First-principles data

4H-SiC (space group P63mc), F on C's site next to Sc on Si's site, 4H polytype, charge -1, spin 1/2, on the hexagonal site of Si and the quasi-cubic site of C, about Cs symmetry, nucleus: C with 4 Si at 1.88 to 1.94 Å, 3.46 Å from the atom with the most spin, mean of 2 alike by r²SCAN on HSE06 geometries (remark: in a test radical the isotropic part was over 25% off the all-electron value) -> isotropic ¹³C hyperfine coupling a 45.7 MHz, axial ¹³C hyperfine coupling b (A∥ = a + 2b) 3.51 MHz
C (space group Fd-3m), Al on C's site next to a vacancy of C, charge -1, spin 1, about D3d symmetry, nucleus: C with 3 C at 1.51 to 1.52 Å and 1 Al at 2.02 Å, with the most spin, mean of 6 alike by PBEsol on HSE06 geometries -> isotropic ¹³C hyperfine coupling a 36.5 MHz, axial ¹³C hyperfine coupling b (A∥ = a + 2b) 11.9 MHz, net spin on the atom (in its Voronoi cell) 0.212 electrons